Calculated properties

Q: What does r²SCAN give for ordered MgTe0.5Se0.5 (R-3m)?
A: The NN Mg–Se separation is 2.80 Å and the NN Mg–Te separation is 2.92 Å.

Q: What does r²SCAN+U give for MnPaO3 (R-3c)?
A: The NN Mn–O separation is 2.01 Å and the NN Pa–O separation is 2.28 Å.

Q: What does r²SCAN+U give for MnTi3O8 (P63mc)?
A: The NN Mn–O separation is 1.87 Å and the NN Ti–O separation is 1.94 Å.

Q: What does r²SCAN+rVV10 give for KLiTlBi (R3m)?
A: The NN Li–Bi separation is 2.79 Å, the NN Li–Tl separation is 3.22 Å and the NN K–Tl separation is 3.61 Å.

Task: estimate the r²SCAN result for CaAuGa6 (P4/mmm).
Answer: nearest-neighbour Ga–Ga distance 2.43 Å, NN Au–Ga separation 2.63 Å and NN Ca–Ga separation 3.34 Å

Q: What does r²SCAN+U give for K3CoF6 (C2/m)?
A: The NN Co–F separation is 1.91 Å and the NN K–F separation is 2.53 Å.

Q: What does r²SCAN give for Sc4PdC2 (Cmcm)?
A: The NN Sc–C separation is 2.28 Å and the NN Sc–Pd separation is 2.68 Å.

Task: estimate the r²SCAN+rVV10 result for RbK2LaCl6 (R3).
Answer: NN La–Cl separation 2.80 Å, NN K–Cl separation 3.05 Å and NN Rb–Cl separation 3.17 Å

Task: estimate the r²SCAN result for CoZnSb (Pnma).
Answer: NN Co–Zn separation 2.49 Å and NN Co–Sb separation 2.56 Å

Task: estimate the r²SCAN result for Hf2Zr4C3P3 (C2/c).
Answer: NN Hf–C separation 2.33 Å, NN Zr–C separation 2.37 Å and NN Hf–P separation 2.65 Å

Q: What does r²SCAN+rVV10 give for AgIn2Te3 (Imm2)?
A: The NN Ag–Te separation is 2.80 Å and the NN In–Te separation is 2.84 Å.

Q: What does r²SCAN give for Sr2CuZn4Si3 (P-4m2)?
A: The NN Cu–Zn separation is 2.50 Å, the NN Zn–Si separation is 2.50 Å and the NN Sr–Si separation is 3.21 Å.

Q: What does r²SCAN give for LiTl2Np3O12 (R-3m)?
A: The NN Np–O separation is 1.80 Å, the NN Li–O separation is 2.06 Å and the NN Tl–O separation is 3.07 Å.

Task: estimate the r²SCAN+rVV10 result for SrAg2AuBr8 (P2/m).
Answer: NN Au–Br separation 2.49 Å, NN Ag–Br separation 2.65 Å and NN Sr–Br separation 2.99 Å

Task: estimate the r²SCAN result for Fe2Co2NiIrAl2 (P-4m2).
Answer: NN Co–Al separation 2.49 Å, NN Fe–Co separation 2.49 Å, NN Fe–Ni separation 2.49 Å and NN Ir–Al separation 2.53 Å

Q: What does r²SCAN+rVV10 give for Ac4N2S3 (Pnnm)?
A: The NN Ac–N separation is 2.43 Å and the NN Ac–S separation is 3.00 Å.

Q: What does r²SCAN give for ordered MgGa0.5Al0.5 (P4/mmm)?
A: The NN Mg–Al separation is 2.97 Å and the NN Mg–Ga separation is 2.97 Å.

Q: What does r²SCAN+rVV10 give for CsNaNbCl6 (P-31c)?
A: The NN Nb–Cl separation is 2.43 Å, the NN Na–Cl separation is 2.75 Å and the NN Cs–Cl separation is 3.42 Å.

Task: estimate the r²SCAN+U result for NaCd2MoF8 (Cmmm).
Answer: NN Mo–F separation 2.06 Å, NN Na–F separation 2.17 Å and NN Cd–F separation 2.19 Å

Task: estimate the r²SCAN result for Y2IrSi (Amm2).
Answer: NN Ir–Si separation 2.47 Å, NN Y–Ir separation 2.96 Å and NN Y–Si separation 3.00 Å

Task: estimate the r²SCAN result for NaLiCeF6 (P-31c).
Answer: NN Li–F separation 2.04 Å, NN Ce–F separation 2.17 Å and NN Na–F separation 2.31 Å

Q: What does r²SCAN give for CaAlSn2 (I4/mmm)?
A: The NN Al–Sn separation is 2.81 Å, the nearest-neighbour Sn–Sn distance is 3.04 Å and the NN Ca–Sn separation is 3.27 Å.

Q: What does r²SCAN give for Zr2IrCu (P21/m)?
A: The NN Zr–Ir separation is 2.72 Å and the NN Ir–Cu separation is 2.74 Å.

Task: estimate the r²SCAN+rVV10 result for BaYCl5 (C2/c).
Answer: NN Y–Cl separation 2.58 Å and NN Ba–Cl separation 3.09 Å

Task: estimate the r²SCAN result for CaY3Mg6 (P21/m).
Answer: nearest-neighbour Mg–Mg distance 3.16 Å, NN Ca–Mg separation 3.22 Å and NN Y–Mg separation 3.22 Å

Q: What does r²SCAN give for Sc4RuRh2 (R-3m)?
A: The NN Sc–Rh separation is 2.73 Å and the NN Sc–Ru separation is 2.74 Å.

Task: estimate the r²SCAN result for SmRh3Si2 (P6/mmm).
Answer: NN Rh–Si separation 2.42 Å and NN Sm–Si separation 3.20 Å

Q: What does r²SCAN give for Y6As3PS2 (C2/m)?
A: The NN Y–P separation is 2.81 Å, the NN Y–As separation is 2.84 Å and the NN Y–S separation is 2.85 Å.

Task: estimate the r²SCAN+U result for SrIn2UBr8 (P-1).
Answer: NN U–Br separation 2.73 Å, NN In–Br separation 3.00 Å and NN Sr–Br separation 3.00 Å

Q: What does r²SCAN+rVV10 give for CdPdBr5 (C2/c)?
A: The NN Pd–Br separation is 2.46 Å and the NN Cd–Br separation is 2.69 Å.

Task: estimate the r²SCAN result for Pd14AgZn (Amm2).
Answer: nearest-neighbour Pd–Pd distance 2.73 Å, NN Pd–Zn separation 2.73 Å and NN Pd–Ag separation 2.75 Å

Task: estimate the r²SCAN result for CsRbNaF3 (P21/m).
Answer: NN Na–F separation 2.26 Å, NN Rb–F separation 2.78 Å and NN Cs–F separation 2.95 Å